Pm-3m Ni3Si(111) on Cmcm YSi(010) by r2SCAN+rVV10 → work of separation 2.83 J/m^2, shortest interatomic distance across the interface 2.33 Å, work function of Ni3Si minus that of YSi 2.55 eV
cubic Xe(111)/cubic Ge(111) interface, coincidence cell 3 by r2SCAN+rVV10 → work of separation 0.157 J/m^2, shortest interatomic distance across the interface 3.68 Å, interface dipole -0.394 eV
Fd-3m PrMg2(100) on Fm-3m HoTe(100) by r2SCAN+rVV10 → work of separation 1.09 J/m^2, shortest interatomic distance across the interface 3.10 Å, work function of PrMg2 minus that of HoTe -0.308 eV
Pnnm Zr2Se(010) on Fm-3m Cu(110) by r2SCAN+rVV10 → work of separation 2.85 J/m^2, shortest interatomic distance across the interface 2.60 Å, work function of Zr2Se minus that of Cu -0.749 eV
cubic Na(110)/monoclinic Cu6Sn5(100) interface by r2SCAN+rVV10 → work of separation 1.21 J/m^2, shortest interatomic distance across the interface 2.76 Å, work function of Na minus that of Cu6Sn5 -1.67 eV
tetragonal MoO2(100)/rhombohedral LaAlO3(10-14) interface by r2SCAN+rVV10 (remark: this method failed a lab check: work of separation) → work of separation 1.50 J/m^2
hexagonal BaAg5(10-10)/tetragonal MoSi2(101) interface by r2SCAN+rVV10 → work of separation 1.98 J/m^2, shortest interatomic distance across the interface 2.48 Å, work function of BaAg5 minus that of MoSi2 -0.966 eV
cubic PrCd(100)/cubic TbZn(110) interface by r2SCAN+rVV10 → work of separation 1.89 J/m^2, shortest interatomic distance across the interface 2.67 Å, work function of PrCd minus that of TbZn 0.252 eV
tetragonal BaHCl(001)/TiO2(100) [P42/mnm] interface by r2SCAN+rVV10 → work of separation 0.670 J/m^2, shortest interatomic distance across the interface 2.68 Å, interface dipole -0.899 eV
I-42d ZnSnAs2(100) on Fm-3m CaS(100) by r2SCAN+rVV10 → work of separation 0.620 J/m^2, shortest interatomic distance across the interface 2.58 Å, interface dipole 1.01 eV
cubic TiC(100)/cubic Pt(100) interface by r2SCAN+rVV10 → work of separation 3.79 J/m^2, shortest interatomic distance across the interface 2.07 Å, work function of TiC minus that of Pt -1.18 eV
Ag(111) on ZnO(10−10) (wurtzite structure) by r2SCAN+rVV10 (remark: this method failed a lab check: a work of adhesion's change between two substrates) → work of separation 1.26 J/m^2, W_adh (upper limit 2 × metal surface energy) 1.26 J/m^2, Young–Dupré contact angle 88.9 °
Fm-3m VN(100) on P-3m1 SrMg2Sb2(0001) by r2SCAN+rVV10 (remark: this method failed a lab check: work of separation) → work of separation 0.791 J/m^2
tetragonal ZnCN2(110)/cubic InP(110) interface by r2SCAN+rVV10 → work of separation 0.735 J/m^2, shortest interatomic distance across the interface 2.28 Å, interface dipole 0.737 eV
P4/nmm HfSiS(001) on P42/mnm MoO2(001) by r2SCAN+rVV10 → work of separation 1.71 J/m^2, shortest interatomic distance across the interface 2.34 Å, work function of HfSiS minus that of MoO2 0.421 eV
Sn(100) on MoN-ended MoN(11−20) (δ-MoN structure) by r2SCAN+rVV10 → work of separation 2.20 J/m^2, W_adh (upper limit 2 × metal surface energy) 1.19 J/m^2, Young–Dupré contact angle 0 °, film–substrate separation 2.05 Å
F-43m ZnTe(110) on F-43m ScPdSb(110) by r2SCAN+rVV10 → work of separation 1.53 J/m^2, shortest interatomic distance across the interface 2.60 Å, interface dipole -0.0225 eV
cubic Al(111)/monoclinic TaSb2(20-1) interface by r2SCAN+rVV10 → work of separation 1.34 J/m^2, shortest interatomic distance across the interface 2.71 Å, work function of Al minus that of TaSb2 -0.848 eV
cubic TbHg(100)/cubic Mo3Si(100) interface by r2SCAN+rVV10 → work of separation 3.30 J/m^2, shortest interatomic distance across the interface 2.77 Å, work function of TbHg minus that of Mo3Si -0.756 eV
rhombohedral CaCN2(01-12)/tetragonal SrAu2O4(112) interface by r2SCAN+rVV10 → work of separation 1.23 J/m^2, shortest interatomic distance across the interface 1.46 Å, interface dipole -1.86 eV
orthorhombic MoO3(100)/monoclinic Zn3Mo2O9(001) interface by r2SCAN+rVV10 → work of separation 0.332 J/m^2, shortest interatomic distance across the interface 2.53 Å, interface dipole 0.313 eV
hexagonal Re(0001)/orthorhombic LiB3O5(100) interface, coincidence cell 2 by r2SCAN+rVV10 (remark: this method failed a lab check: work of separation) → work of separation 0.872 J/m^2
I4/m Ti5Se4(110) on R32 Ni3Se2(10-11) by r2SCAN+rVV10 → work of separation 0.965 J/m^2, shortest interatomic distance across the interface 2.42 Å, work function of Ti5Se4 minus that of Ni3Se2 -1.05 eV
cubic ZnS(110)/orthorhombic SrCaSn(100) interface by r2SCAN+rVV10 → work of separation 0.779 J/m^2, shortest interatomic distance across the interface 2.70 Å, interface dipole 1.79 eV